Computed values

## hafnium nitride HfN in Fm-3m, random distribution of Ti on the Hf sublattice, 6% of Hf sites, equivalent to 2.9 per 100 total lattice sites
DFT (PBEsol) results
N(EF): 0.31 states/(eV atom)

## cation-codoped polar orthorhombic Hf0.5Zr0.5O2 containing Y (6.25% of cation sites) and Ta (6.25% of cation sites), σ = 0, one Hf14Zr14Y2Ta2O64 SQS supercell, coherent polarization reversal with polar/spacer layer exchange
r2SCAN+rVV10 results
remark: not checked against measurements
energy of the switched state referenced to the as-built state, dopants staying on the same sites: -2.4 meV per formula unit
Ps along c (ΔP/2): 53.3 μC/cm2

## porous carbon-doped oxide (SiCOH) with a methyl-to-silicon ratio of 2:3 (Si27C18O45H54 supercell), reaction Si-CH3 + H2 → Si-H + CH4 of one molecule with one Si-CH3 bond, lowest identified by screening such bonds
PBE0-D3(BJ) on r2SCAN+rVV10 geometries results
remark: barely checked against measurements; the glass is a bond-switching model; probably about 0.2 eV too low, to judge by coupled cluster on molecules
energy of the transition state with respect to the separated reactants (free molecule and glass): 2.92 eV

## the gas-phase dissociative ionization e⁻ + ZrCpF2 → ZrCpF⁺ + F + 2 e⁻
r2SCAN-D4//ωB97X-D3(BJ) results
remark: not checked against measurements
0 K thermochemical limit for the reaction: 12.85 eV

## reaction Ti(N(CH3)2)4* → Ti(CH3NCH2)(N(CH3)2)3* + H* on Si-terminated C54-TiSi2(111) precovered with 8.8 Si per nm², slab cell with a surface area of 1.82 nm²
rev-vdW-DF2 results
remark: the barrier may be far too high, as the path may not begin at the reactant's lowest pose; the search may have missed a lower arrangement of the layer
breaking C-H bond distance at the TS: 1.57 Å
abs(ν_imag) at the TS, rigid slab: 420 cm^-1
net Bader charge of the adsorbate at the transition state: 0.04 e
zero-point vibrational energy correction to the forward reaction barrier: -0.17 eV

## IrFCl2 + Cl⁻ channel of DEA to gaseous IrFCl3
PBE0-D3(BJ)//ωB97X-D3(BJ) results
remark: not checked against measurements
0 K thermochemical limit for the reaction: -1.00 eV

## Ca-Ti codoped zincblende GaN with 8.33% and 8.33% of the cations replaced, respectively, unstressed, disorder represented by a single Ga40Ca4Ti4N48 quasirandom cell
HSE06 on r2SCAN+rVV10 geometries results
remark: not checked against measurements
VBO vs. wurtzite phase, anion-site alignment: 0.18 eV
conduction-band offset relative to the wurtzite phase, aligned at the anions: -0.02 eV

## isolated neutral O–Ru atom pair, lowest-energy electronic solution found, classical scattering integral over the repulsive part of the pair potential, energy as ECM
scalar-relativistic Hartree-Fock results
remark: not checked against measurements
σm at 100 eV: 2.48 Å²
σm at 300 eV: 1.55 Å²
σm at 1000 eV: 0.809 Å²
σm at 3000 eV: 0.368 Å²

## baddeleyite-type HfO2, (H_i–H_i) defect complex, overall spin moment 1 μB when the defect charge is -1, 0 μB when it is -2, metastable arrangement when it is -2
DFT (r2SCAN) results
remark: one charge is never the lowest (negative U); the pair isn't bound at some charges; one vibration describes it poorly; the host also self-traps holes; such values missed their lab check
free-to-bound emission linewidth at 0 K (hole capture in charge state -2): 0.44 eV

## vacant O site near the amorphous HfO2/monolayer WSe2 interface, at a depth of 3.5 Å in amorphous HfO2 from interface 2, 4-fold coordinated by Hf
r2SCAN+rVV10 results
remark: one site in one model; shallow levels aren't counted; a lower structure may be missing
q (stable for all EF in the 1L-WSe2 gap): 2 e

## otherwise clean Si0.5Ge0.5(001)-2×1, reaction H* + H* → H2(g) (recombinative desorption) at neighbouring atoms of two dimers in one row (Si-H and Si-H), in-plane supercell area 2.46 nm²
HSE06-D3(BJ)//r2SCAN+rVV10 results
remark: r2SCAN+rVV10 missed its lab check on barriers; one random arrangement of the alloy
activation energy Ea: 1.95 eV
reverse barrier height with respect to the products in their adsorbed state: 0.29 eV

## dissociative attachment of a free electron to WO2F (gas phase, products WO2⁻ and F)
r2SCAN-D4//ωB97X-D3(BJ) results
remark: not checked against measurements
0 K thermochemical limit for the reaction: 4.26 eV